[DFT (PBEsol)] LiBa₄Ta₃O₁₂ [R3m, no. 160]: ρ = 7.82 g/cm3